Calculated properties

Within r²SCAN, the S_Mo substitutional defect at the (112) symmetric [1-10]-tilt grain boundary in C11b MoSi₂ (one impurity atom per 0.82 nm²) (remark: not checked against measurements; the solute relaxes over 1 Å off that site) is found to have an energy of the solute at its most stable segregation site minus that on a substitutional site in bulk MoSi₂ of -2.14 eV.